{"formula": "orthorhombic Y3GaO", "sg": "Cmcm, no. 63", "xc": "r²SCAN", "N(EF) [per eV per atom]": 0.50}
{"formula": "orthorhombic barium chloroiodide (BaICl)", "sg": "Pnma, no. 62", "xc": "r²SCAN+rVV10", "average volume per atom [Å³ per atom]": 34.3}